K2SiSeS2 (space group C2/m, monoclinic) / r2SCAN+rVV10 / hull distance 0.0 meV per atom / atomization energy per atom 3.84 eV/atom / theoretical density 2.50 g cm⁻³
Ca2ZnRhO6 (space group C2/m) / DFT-r2SCAN / band gap pressure coefficient -7.6 meV/GPa / calculated change in band gap per unit volumetric strain 1.11 eV / calculated slope of the minimum direct gap vs. ln(V/V0) 1.61 eV / volume scaling exponent of the magnetic moment 0.20 / K 146 GPa
RaCoO2Cl (space group Cmcm, orthorhombic) / r2SCAN+U / minimum cobalt–oxygen bond distance d_min 1.83 Å / minimum radium–oxygen bond distance d_min 2.82 Å / minimum radium–chlorine bond distance d_min 3.25 Å
Rb2CeYS4 (space group P2/m, monoclinic) / r2SCAN+rVV10 / b-axis electron effective mass 0.74 m0 / effective mass of electrons at an angle of 8° to the normal of the (100) plane 0.75 m0 / electron effective mass in a direction tilted 8 degrees from the c axis 0.82 m0